{"formula": "amorphous HfO2 film surface with an areal OH density of 6.7/nm²", "case": "reaction O-H* + HfCpCl3 → O-HfCl3* + CpH (HfCpCl3 = trichloro(cyclopentadienyl)hafnium) at a full inhibitor layer of (dimethylamino)trimethylsilane (bound by SiMe3(NMe2) + H* → SiC3H9* + C2H7N; 2.5 per nm²), surface cell area 1.19 nm², p = 10 Pa", "xc": "transition-state theory on ωB97M-V//r2SCAN+rVV10", "remark": "not checked against measurements; one patch of a glass that a learned potential made; with estimated vibrations", "log10 of the net turnover frequency in s⁻¹ at 150 °C, neglecting competing reactions": -12.2, "log10 of the net turnover frequency in s⁻¹ at 250 °C, neglecting competing reactions": -10.5, "log10 of the net turnover frequency in s⁻¹ at 350 °C, neglecting competing reactions": -9.3}
{"formula": "amorphous SiO2 film surface with an areal OH density of 4.1/nm²", "case": "reaction O-H* + Ru(EtCp)2 → O-Ru(EtCp)* + EtCpH (Ru(EtCp)2 = bis(ethylcyclopentadienyl)ruthenium) at a full inhibitor layer of (dimethylamino)dimethyl(octyl)silane (bound by SiMe2(nOct)(NMe2) + H* → SiC10H23* + C2H7N; 2.8 per nm²), less one molecule per cell,, surface cell area 1.45 nm², p = 10 Pa", "xc": "transition-state theory on optB88-vdW//r2SCAN+rVV10", "remark": "not checked against measurements; an unconfirmed saddle; one patch of a glass that a learned potential made; the reference layer relaxed to a lower form; the separated products may be too high; the slab has a lower form; with estimated vibrations", "log10 of the net turnover frequency in s⁻¹ at 150 °C, neglecting competing reactions": -15.4, "log10 of the net turnover frequency in s⁻¹ at 250 °C, neglecting competing reactions": -11.9, "log10 of the net turnover frequency in s⁻¹ at 350 °C, neglecting competing reactions": -10.2}